Calculated properties

When a Ti atom (bonded to 1 O at 1.92 Å, 4 N at 1.94 to 2.13 Å and 1 F at 2.33 Å; bonded to the added F; in the electrode's outer plane) at F on N's site (in the electrode's outer plane) in a stack of TiN(001)/m-HfO2(010)/TiN(001) (+3.7 O/nm²) is calculated with r2SCAN ΔSCF (remark: atoms' shifts narrowly missed their lab check; one small model of the interface), the defect-induced shift in the Ti 2p binding energy of the same atom is -0.19 eV.
When a substitutional F impurity at the O site neighboring a substitutional F impurity at the O site in rutile titanium dioxide (P42/mnm) (charge +2, atom: Ti with 5 O at 1.84 to 1.94 Å and 1 F at 2.11 Å, 2.1 Å from the defect) is calculated with PBEsol ΔSCF on r2SCAN geometries (remark: such values missed their lab check, which had only other elements), the Ti 2p XPS chemical shift relative to the defect-free host is -0.02 eV.